With AM05, we obtain for LaBiAl2O6 in P42/mcm (remark: doubtful: it includes the strain energy of another functional's geometry) a ΔE relative to the I-42m configuration of 1.964 meV per atom.

With r²SCAN, we obtain for NaAg2PS4 in P-42c (remark: doubtful: it includes the strain energy of another functional's geometry) a ΔE relative to the I-42m configuration of 52.14 meV per atom.

With PBEsol, we obtain for In4As3Sb in Pc a ΔE relative to the I-42m configuration of 1.043 meV per atom.